DFT results

SiBr3I/TaSi2(10-12) (Si-terminated); rev-vdW-DF2; shortest bond from adsorbate I to surface Ta 3.01 Å; longest Br-Si bond length within the adsorbate 2.23 Å; Si-I bond length within the adsorbate 2.58 Å